According to PET-OMat-S (machine-learned potential), orthorhombic Zn4CdSe4Te (Imm2) has a formation energy of -0.63 eV per atom. At the PET-OMat-S (machine-learned potential) level, Ti3Nb (Amm2) (remark: doubtful: it relaxed to a cell whose proportions differ from the given one's by over 8%) shows a formation energy of 0.04 eV per atom. At the r²SCAN level, Na2YScTe4 (P2/m) shows a formation energy of -1.50 eV per atom. At the LDA level, trigonal Pb4Si3C (P3m1) (remark: doubtful: it includes the strain energy of another functional's geometry) shows a formation energy of 0.80 eV per atom. At the PBEsol level, tetragonal SnZn3SeTe3 (P4/mmm) shows a formation energy of -0.19 eV per atom. According to TM, tetragonal ordered ScP0.5Sb0.5 (P4/mmm) has a formation energy of -1.13 eV per atom. According to HSE06, tetragonal RuTaZr (I4mm) (remark: doubtful: it includes the strain energy of another functional's geometry) has a formation energy of -0.52 eV per atom. At the PBEsol level, rhombohedral Bi2AuK5 (R-3m) shows a formation energy of -0.40 eV per atom. At the PBEsol level, orthorhombic ZnSrBaGe (Amm2) shows a formation energy of -0.40 eV per atom. At the PBEsol level, Mg2AlIn3Se8 (R-3m) shows a formation energy of -0.76 eV per atom. At the PET-OMat-S (machine-learned potential) level, Mg2Zn6S5Se3 (P3m1) shows a formation energy of -0.90 eV per atom. At the r²SCAN level, rhombohedral AuSr2N (R3m) shows a formation energy of -0.76 eV per atom.